First-principles data

| compound | case | functional | remark | Fermi contact term a_iso for ⁶⁷Zn [MHz] | smallest-magnitude ⁶⁷Zn A-tensor principal component [MHz] | zinc-67 principal hyperfine parameter A of intermediate magnitude [MHz] | largest-magnitude principal value of the ⁶⁷Zn hyperfine tensor [MHz] |
|---|---|---|---|---|---|---|---|
| amorphous InGaZnO4 | Zn atom (neighbours O at 1.91, 1.97, 1.98 and 2.02 Å; nearest metal Zn at 2.98 Å; 3.57 Å from the defect) at an O vacancy holding one H (charge 0; as H on metal; the missing O was bonded to 2 Ga and 2 Zn; nearest metals Zn at 1.7 Å, Zn at 2.0 Å, Ga at 2.2 Å, Ga at 2.4 Å and Zn at 3.4 Å) | HSE06 on r2SCAN geometries | not checked against measurements; a learned potential made the glass; the isotropic part lacks core polarization; this form is never the stable one in HSE06 | 11.8 | 10.6 | 11.1 | 13.6 |